First-principles data

Mn3AlC [Pm-3m], at 10 GPa by DFT-LDA → cell volume per atom 10 Å3/atom
NaCl-type strontium monosulfide by WC → hole eff. mass (directional harmonic avg.) 0.493 m_0
ZnC2S4 [P21/c] by r2SCAN+rVV10 (remark: doubtful: it includes the strain energy of another functional's geometry) → formation energy per atom 0.0 eV per atom
Ru3Ni3P4 [Pmm2] by DFT (PBE) → density of states within about 0.2 eV of the Fermi energy 0.523 states/eV per atom, maximum local spin moment 0.259 μ_B
PtAu [R-3m], +1.6% biaxial strain in the (0001) plane by DFT (PBE) → density of states within about 0.2 eV of the Fermi energy 0.668 states/eV per atom, mean carrier speed at the Fermi energy 5.640 10⁵ m/s, strain energy 6.740 meV per atom, mean biaxial stress (tension positive) 3.491 GPa
Ca2InVO6 [C2/m] by r2SCAN meta-GGA → net spin moment 0.0 μ_B/atom
2H-SiGe by SCAN → total-energy difference E − E_Cm 27.06 meV per atom
WMo3S8 [P-6m2] by PBE+D3(BJ) → lattice parameter a 3.151 Å, unit-cell parameter c 24.21 Å, mass per unit volume 5.811 g/cc, average nearest-neighbor distance 2.402 Å, shortest Mo nearest-neighbour distance 2.400 Å, longest Mo bond length in the first coordination shell 2.400 Å
PbGe9 [Imm2], -3% uniaxial strain along [100] by DFT (PBEsol) → density of states within about 0.2 eV of the Fermi energy 0.093 states/eV per atom, strain energy 6.361 meV per atom, uniaxial stress (tension positive) -2.671 GPa
TaNbO4 [Pmmm], +1% uniaxial strain along [010] by r2SCAN meta-GGA → calculated band gap 0.0 eV
HfSnC2 [Cm] by HSE06@PBE → calculated minimum direct band gap 2.806 eV
Na2LiNi3O6 [P-1], -4.5% biaxial strain in the (010) plane by DFT (PBEsol) → net spin moment 0.2 μ_B/atom